Calculated properties

When a 2D form of GeSb2Te4 (GST124) is calculated with HSE06@PBE (remark: doubtful), the ionization potential is 4.61 eV. When P substituting for C (next to 1 Si and 3 Ti) in rhombohedral TiSiC2 (space group R3m, No. 160) (1/14 substitution) is calculated with GGA-PBE (remark: doubtful), the total spin magnetic moment of the cell is 0.286 μ_B and the max. atomic spin moment ms is 0.027 μ_B. We ran GGA-PBE on monoclinic GaAlSe3 (space group Cc, No. 9) and found that its conduction-band effective mass is 0.19 m₀. We ran GGA-PBE on a (110)-oriented surface of InSb (indium antimonide) (film 14.1 angstroms in thickness) and found that its ionization potential is 4.52 eV. When it is measured, the ionisation energy is 4.77 eV (single crystal, (110) face, photoelectric threshold). When a neutral missing W atom (next to 6 S) in trigonal ordered WS1.5Se0.5 (space group P3m1, No. 156) (+1% biaxial strain in the (0001) plane, 24-atom supercell) is calculated with PBE+rVV10L (remark: doubtful: the moment doesn't fit the electron count, so bands are partly filled on this k-mesh), the total spin magnetic moment of the cell is 0.685 μ_B and the max. atomic spin moment ms is 0.108 μ_B. We ran HSE06@PBE on a thin (110)-oriented layer of LiAlF4 (lithium tetrafluoroaluminate) (thickness ~9 Å, H replacing the outermost F atoms) and found that its computed lowest direct band-gap energy E_dir is 7.396 eV. When the (11-20) surface of AlYO3 (space group P3m1) (8.3 Å film) is calculated with HSE06@PBE, the ionization potential is 5.93 eV. When C40 TaSi2 (space group P6222) is calculated with GGA-PBE, the unit-cell edge length a is 4.811 Å, the unit cell dimension c is 6.602 Å, the D_calc is 8.925 g/cm³, the average nearest-neighbour interatomic distance is 2.586 Å and the mean Ta–neighbor distance (10 nearest neighbors) is 2.715 Å. When it is measured, a = 4.773, c = 6.552 Å (CrSi2 type) and the density is 9.14 g/cm³ (given as specific gravity). When a neutral Mn interstitial in MgMnO3 (space group R-3) (40-atom cell) is calculated with GGA-PBEsol, the computed widest DOS gap near the Fermi level EF is 0.589 eV and the computed energy gap between occupied and unoccupied states is 0.000 eV. When a rhombohedral InAlAsBi(11-20) slab (space group R3m, No. 160) (film 11.2 angstroms in thickness) is calculated with RPBE (remark: doubtful: it includes the strain energy of another functional's geometry), the γ_surf is 0.34 J/m². When the (110) surface of Na2Te (space group Fm-3m) (10.4 Å film) is calculated with HSE06@PBE, the computed lowest direct band-gap energy E_dir is 2.815 eV. When a neutral missing Nb atom in WC-type niobium nitride (54 atoms per supercell) is calculated with r²SCAN, the average DOS within approximately ±0.4 eV of the Fermi level is 0.155 states/eV per atom.